hydroxylated monoclinic HfO2(-111), with 2.3 terminal OH and 2.3 bridging OH per nm², surface Hf atom (bonded to 6 O, and to O of the adsorbate; 1.6 Å below the adsorbate-free surface's top heavy atom; one of 2 alike) beside the adsorbed product of the step O-Ti(OiPr)3* + H2O → O-Ti(OH)(OiPr)2* + iPrOH (earlier: Ti(OiPr)4 binds at O-H and loses OiPr as iPrOH), coverage 0.76 per nm² by HSE06 ΔSCF on r2SCAN+rVV10 geometries (remark: its lab check passed, but had no case like this; the product may have lower forms; less sure for a transition metal in a compound) → core-level Hf 4f7/2 binding-energy shift (relative to the substrate's own line) 0.15 eV